(101)-oriented α-cristobalite SiO2 with 4.9 single surface silanol groups per square nanometer, etch step (*O)SiF2(CH3) + HF(g) + NH3(g) → *OH + NH3(g) + SiF3(CH3)(g) (HF breaking the last Si-O back bond, with NH3 as the proton's relay), simulation box with 1.63 nm² in-plane area
functional: HSE06-D3(BJ)//r2SCAN+rVV10
remark: not checked against measurements
reaction energy (from the separated reactants to the separated products): 0.10 eV
reaction energy (from the separated reactants to the separated products, at the best site found): 0.03 eV
reaction energy (from the separated reactants to the adsorbed products, before desorption): -1.07 eV
desorption energy of both gaseous products: 1.16 eV

WC (tungsten monocarbide) (space group P-6m2), structure type WC, tensile axis ∥ [2-1-13], other σ_ij = 0
functional: DFT-PBEsol
remark: not checked against measurements; in r2SCAN an instability sets in before the peak
engineering tensile strain at the peak stress: 17.5 %

monoclinic P21/c phase of ZrO2 with 1.56% uncompensated vacancies on the O sublattice, in its most stable orientation for a coherent match to the (001) plane of the polar polymorph under 0% biaxial strain, Zr32O63 supercell
functional: DFT-PBEsol
remark: not checked against measurements
energy relative to the polar Pca21 film: -42.0 meV per formula unit

the product complex of the gas-phase protolysis YCp3 + HCOOH → Y(HCOO)Cp2 + CpH, singlet
functional: ωB97M-V//ωB97X-D3(BJ)
remark: not checked against measurements
enthalpy at 298 K relative to the separated reactants: -115.3 kJ/mol

As dangling bond (back-bonded to two Ga) near the Al2O3/As-terminated GaAs(001) interface, 0.7 Å into the GaAs from interface 1, the upper As-terminated (001) face of GaAs against Al2O3, total charge 0, reaction: As-H + H′2 → As-H′ + HH′
functional: r2SCAN+rVV10
remark: one path at one site in one model; an end point may not be fully relaxed; more than one step, with one saddle converged; not checked against measurements
energy of the transition state relative to the neutral passivated site alone and H2 in the gas: 1.31 eV

the aqueous oxidation of the Ge-Si bond of GeH(OH)2-SiH3 (a cluster model of SiGe) by H2O2 with F⁻, 3 further explicit waters, etchant at 1 mol/L, its parts already together, multistep oxidation
functional: PBE0-D3(BJ)/SMD//B3LYP-D4
remark: this method missed its lab check
Gibbs energy of the reactant complex relative to the separated reactants (25 °C): 7.7 kJ/mol
Gibbs energy of the first transition state relative to the separated reactants (Si-F forms, 25 °C): 61.5 kJ/mol
Gibbs energy of the first intermediate relative to the separated reactants (with the bond whole, 25 °C): 14.4 kJ/mol
Gibbs energy of the second intermediate relative to the separated reactants (with the bond broken and nothing in its place, 25 °C): 31.2 kJ/mol
Gibbs energy of the third intermediate relative to the separated reactants (with the bond broken and nothing in its place, 25 °C): 13.5 kJ/mol
Gibbs energy of the fourth intermediate relative to the separated reactants (with the bond broken and nothing in its place, 25 °C): 43.3 kJ/mol

4H-SiC (space group P63mc), Be on Si's site next to Mg on Si's site, in its lowest form at each charge
functional: hybrid DFT (HSE06)
remark: not checked against measurements
lowest principal value of the elastic dipole (positive if it expands the crystal) (charge 0): 0.4 eV
middle principal value of the elastic dipole (positive if it expands the crystal) (charge 0): 11.5 eV
highest principal value of the elastic dipole (positive if it expands the crystal) (charge 0): 13.2 eV

InSb (F-43m) with Zn replacing 1.56% of the In atoms (2.3×10²⁰ cm⁻³), periodically arranged neutral impurities, cell dimensions from r2SCAN+rVV10 for the undoped crystal, no spin-orbit interaction
functional: DFT (r2SCAN)
remark: not checked against measurements
Fermi level below the valence band edge (undoped host with as many holes in rigid bands): 0.128 eV
density of states at the Fermi level (undoped host with as many holes in rigid bands): 2.7e+21 per eV per cm³

N2 on the bare (111) surface of bixbyite In2O3, molecular adsorption, coverage 0.56 nm⁻²
functional: r2SCAN+rVV10
deformation energy of the surface: 0.00 eV
deformation energy of the adsorbate: 0.00 eV
interaction energy of the deformed adsorbate and surface: -0.24 eV
nonlocal dispersion term of the adsorption energy: -0.11 eV
zero-point energy change on adsorption: 0.02 eV
highest harmonic wavenumber of the adsorbate: 2420 cm-1

aqueous species PtCl2(OH)2²⁻, square-planar coordination, spin singlet
functional: B3LYP-D4/C-PCM with no outer waters
highest harmonic wavenumber: 3770 cm-1

interstitial H in amorphous In-Ge oxide (In:Ge = 5:1), mean over sites, Fermi level at the conduction band minimum, against ½H2
functional: DFT (r2SCAN)
remark: a learned potential made the glass; not checked against measurements; some of its traps are shallow in r2SCAN, and may ionise in a larger cell
formation energy (charge -1): 0.88 eV

isolated slab with 8 metal-atom layers built from bulk ferroelectric Pca21 Hf0.5Zr0.5O2 in the (101) orientation, P ∥ c, alternating Hf/Zr planes, 3 H2O(ads)/37 Å² on each face
functional: PBEsol on r2SCAN+rVV10 geometries
remark: not checked against measurements; it may have no barrier to the lower form; sensitive to the arrangement of H; only metastable
vacuum level at the polarization's positive face minus that at its negative face: -2.37 eV